Simulation summary

Q: What does GGA-PBEsol give for Ag5Al (P4/mmm) (-0.75% uniaxial strain along [100])?
A: The computed E_gap is 0.00 eV.

Task: estimate the r²SCAN+D3(BJ)-ATM result for HfBaF6 (R-3m).
Answer: computed E_gap 7.84 eV